TaSiAs (P4/nmm), (001) face
functional: r2SCAN+rVV10
surface energy: 1.21 J/m2

BiPd₂Sb (P-6m2), (21-31) face
functional: r2SCAN+rVV10
surface energy: 1.01 J/m2

Al₇YN₈ (Cm), (023) face
functional: r2SCAN
surface energy: 1.84 J/m2

Y₆C₂N (C2/m), (40-1) face
functional: r2SCAN
surface energy: 1.04 J/m2